First-principles data

Calculations on NaLiAl$_2$O$_4$ (P2/m) with r2SCAN yield an electronic contribution to the dielectric constant from r2SCAN of 2.84. Calculations on Al on Zn's site in Zn4Be2As3N9 (P21) with the study of a defect in HSE06 (with r2SCAN's lattice and size correction) yield a HSE06 depth of the Al donor level below the CBM of 0.58 eV, an acceptor transition level of the defect above the valence band maximum (HSE06) of 3.26 eV and a HSE06 energy separation between the deepest defect level and the nearest band edge of 0.58 eV. Calculations on Bi$_{16}$HgZr$_{15}$O$_{56}$ (P1) (treated as non-magnetic) with r2SCAN yield a mean atomic volume of 14.9 Å³ per atom. Calculations on Hf4Ge2Si4SbTe (Amm2) with r2SCAN+rVV10 yield a ρ of 9.17 g/cm³, an energy above the convex hull of competing phases of 44 meV atom⁻¹, an E$_{coh}$ per atom of 5.55 eV per atom and an electronic density of states at the Fermi level N(E$_F$) of 0.22 per eV per atom. With r2SCAN, we obtain for TaW$_2$Ge (P4/nmm) a modulus of rigidity (G) of 121 GPa and a Young's modulus of elasticity of 308 GPa. With r2SCAN, we obtain for gamma′-Ni3Al (Pm-3m) a mean atomic volume of 11.0 Å³ per atom. Calculations on the (110) surface of titanium diantimonide (I4/mcm) with r2SCAN yield an electron work function of 4.97 eV. Calculations on BaY$_2$SnOS (P4/nmm) with r2SCAN+rVV10 yield an incompressibility of 68 GPa.